Computed values

Calculations on Cu12Co in Im-3 with DFT-PBEsol yield a shear modulus of 38 GPa and a Young's modulus of 105 GPa.
Calculations on Tb2TeS2 in Immm with DFT-r2SCAN yield a shear modulus of 24 GPa and a Young's modulus of 63 GPa.
Calculations on Zn4K4H6Te3 in Cmc2_1 with r2SCAN+rVV10 yield a shear modulus of 13 GPa and a Young's modulus of 33 GPa.
Calculations on Hf2CN in P63/mmc with DFT-r2SCAN yield a shear modulus of 148 GPa and a Young's modulus of 372 GPa.
With r2SCAN+rVV10, we obtain for MoCu2Te4 in I-42m a shear modulus of 18 GPa and a Young's modulus of 44 GPa.
Calculations on Al2SrSi4S12 in P4/mcc with r2SCAN+rVV10 yield a shear modulus of 17 GPa and a Young's modulus of 40 GPa.
Calculations on Ga3Cd2Ni4 in I4/mmm with DFT-r2SCAN yield a shear modulus of 45 GPa and a Young's modulus of 120 GPa.
Calculations on Be3Rh4Nb in P4/mmm with DFT-r2SCAN yield a shear modulus of 98 GPa and a Young's modulus of 256 GPa.
Calculations on Os4RuFe3 in Amm2 with DFT-r2SCAN yield a shear modulus of 166 GPa and a Young's modulus of 417 GPa.
With DFT-r2SCAN, we obtain for SrNpO4 in Cmmm a shear modulus of 31 GPa and a Young's modulus of 85 GPa.
Calculations on Sc2KB2O2 in R-3m with r2SCAN+rVV10 yield a shear modulus of 104 GPa and a Young's modulus of 249 GPa.
Calculations on Ca6KCsGe2As2 in P2/m with DFT-r2SCAN yield a shear modulus of 15 GPa and a Young's modulus of 36 GPa.
With DFT-r2SCAN, we obtain for Mo8Si15As in P4mm a shear modulus of 185 GPa and a Young's modulus of 431 GPa.
With DFT-r2SCAN, we obtain for TiAlBiCaO6 in R3 a shear modulus of 88 GPa and a Young's modulus of 218 GPa.
Calculations on Ga18PtNi8S36 in C2/m with r2SCAN+rVV10 yield a shear modulus of 26 GPa and a Young's modulus of 66 GPa.
Calculations on BaPtSi in Cmce with DFT-r2SCAN yield a shear modulus of 26 GPa and a Young's modulus of 69 GPa.